Computed values

Ni2 Pd1 Pt1 Si4 (Pm) by MACE-MPA-0 (machine-learned potential) => formation enthalpy -0.56 eV per atom
Co2 Fe1, thin film exposing the (0001) face, approximately 12 Å thick, {111} in cubic notation, with platinum replacing the outermost cobalt by PBE => WF 5.08 eV
TiNiSi2 (Pmn21), (100) surface, 5.7 Å film by PBE => E_surf 1.41 J/m²
Ag2 Ga1 Sn1 (P-6m2) by PET-OMAD-S (machine-learned potential) => average volume per atom 19.0 Å³/atom
La1 O6 Sc2 Y1 (Cm), (010) surface plane, 3.4 Å thin film by LDA => IP 5.46 eV
epsilon-CoSi, (001) surface plane, 6.6 Å thin film by PBE => mean distance to the closest neighbouring atom 2.311 angstrom, slab thickness between the outermost nuclei 5.140 angstrom, closest atom–atom distance 2.291 angstrom
WMoO6 (Pm) by PBE0@PBE => calculated direct band gap 4.567 eV
Co1 Si2 Ti1 Zr1 (I-4m2), (100) surface plane, 7.5 Å thin film by PBEsol => magnetic moment per atom 0.15 μB/atom